Crystal; Symmetry; measured; Method; Shear modulus [GPa]; Young's modulus [GPa]; Poisson ratio; Density [g/cm³]; Hydrostatic bulk modulus [GPa]; Universal anisotropy index
Y3Ni8Rh; R-3m, no. 166; -; DFT-r2SCAN; 57.8; 153; 0.33; 8.02; 147; 0.29
Hf2Ni2Pt; P4/mbm, no. 127; -; DFT-r2SCAN; 69.6; 186; 0.34; 14.5; 189; 0.26
La2CoAu; Amm2, no. 38; -; DFT-r2SCAN; 17.6; 48.2; 0.37; 8.89; 59.9; 0.46
BaP; Pbca, no. 61; -; r2SCAN+rVV10; 15.1; 40.1; 0.33; 4.32; 38.6; 0.86
Cu2GeS3; P31m, no. 157; Cu2GeS3 (β, cubic, F-43m): density = 4.45 g/cm³ (experimental); DFT-r2SCAN; 19.6; 54.1; 0.38; 4.43; 74.2; 3.0
TiVO4; I41md; -; r2SCAN+U; 118; 307; 0.30; 4.45; 256; 1.0
LaCu3Si2; C2/m; -; DFT-r2SCAN; 55.1; 142; 0.29; 6.53; 113; 0.68
SrSiF; R-3m, no. 166; -; DFT-r2SCAN; 42.2; 104; 0.23; 3.60; 65.1; 0.06
Bi7O5F11; C2, no. 5; -; DFT-r2SCAN; 31.1; 80.6; 0.29; 8.49; 63.5; 0.45
Ti4SnSiC2; P-6m2; -; DFT-r2SCAN; 112; 273; 0.21; 5.42; 159; 0.02
La3Sc5O12; Ia-3d, no. 230; -; DFT-r2SCAN; 62.6; 163; 0.30; 4.86; 135; 0.07
CaLa2Zn6; P6/mmm, no. 191; -; DFT-r2SCAN; 24.1; 62.9; 0.30; 5.85; 50.3; 0.70
C6H18N4O4; P2_1/c, no. 14; -; r2SCAN+rVV10; 4.8; 13.3; 0.37; 1.38; 15.6; 6.2
Pd2OF2; I4_1/amd, no. 141; -; DFT-r2SCAN; 10.8; 30.3; 0.40; 4.72; 52.7; 8.4
YFe2C2; Fddd, no. 70; -; DFT-r2SCAN; 80.1; 216; 0.35; 6.75; 236; 0.93
TaRh2Pt; P4/mmm, no. 123; -; DFT-r2SCAN; 151; 385; 0.28; 16.3; 289; 0.26
La2O2(O2); Immm, no. 71; -; DFT-r2SCAN; 28.2; 77.1; 0.37; 5.73; 94.6; 7.6
Cu4Te2SeS; I-42m, no. 121; -; DFT-r2SCAN; 15.5; 43.4; 0.40; 5.99; 73.0; 1.2
CsCl-type USb; -; "bulk modulus = 84 GPa (8-coordinate, high-pressure phase); USb (NaCl type, Fm-3m): density = 9.98 g/cm³"; r2SCAN+rVV10; 34.5; 91.5; 0.32; 11.4; 86.7; 0.00
C20H24CuN2O4; P-1, no. 2; -; r2SCAN+rVV10; 8.1; 21.1; 0.30; 1.63; 15.5; 6.8
ZrCl; R-3m; -; r2SCAN+rVV10; 18.1; 47.6; 0.32; 4.66; 38.4; 2.1
GaAlTe3; Cc; -; r2SCAN+rVV10; 19.5; 48.3; 0.24; 5.07; 30.6; 0.91
CaPdN; P4_2/mmc, no. 131; -; DFT-r2SCAN; 46.3; 121; 0.31; 5.34; 92.9; 1.8
Tl2CaO4; Cmcm, no. 63; -; DFT-r2SCAN; 47.2; 126; 0.34; 8.78; 128; 0.37
Zr3Al3C5; P6_3/mmc, no. 194; shear modulus = 157 GPa (ceramic), Young's modulus = 374 GPa (ceramic), density = 5.02 g/cm³ (ceramic), bulk modulus = 202 GPa (ceramic); DFT-r2SCAN; 166; 392; 0.18; 5.13; 205; 0.03
TaRhGa; P63/mmc; -; DFT-r2SCAN; 55.5; 153; 0.38; 13; 211; 1.6
ZrV4Mo5; P4/mmm, no. 123; -; DFT-r2SCAN; 42.0; 118; 0.41; 8.51; 210; 2.4
LaCoSn3; I4mm, no. 107; -; DFT-r2SCAN; 35.7; 93.0; 0.30; 7.75; 78.7; 0.35
NaVS2; R3m; -; DFT-r2SCAN; 33.0; 84.0; 0.27; 3.15; 61.1; 0.54
Ag6Al5; Cm, no. 8; -; DFT-r2SCAN; 30.3; 82.6; 0.36; 7.16; 101; 0.62
C10H16Cl4N6Pd; P-1, no. 2; -; r2SCAN+rVV10; 5.1; 13.8; 0.36; 1.98; 14.6; 6.5
Ba5Ir2O9; P321, no. 150; -; DFT-r2SCAN; 36.8; 96.4; 0.31; 7.60; 83.5; 0.64